First-principles data

mBEEF gives CaRuSe6Sr2 (#87) a formation energy per atom of -1.2 eV per atom.

PET-MAD-S 1.6 (machine-learned potential) gives AlMo2 (#140) a formation energy per atom of 0.0 eV per atom.

MACE-MPA-0 (machine-learned potential) gives RbK2LuBr6 (R3) a formation energy per atom of -2.0 eV per atom.

DFT (PBEsol) gives Zr3Ru2NiGa3 (P-62m) a formation energy per atom of -0.6 eV per atom.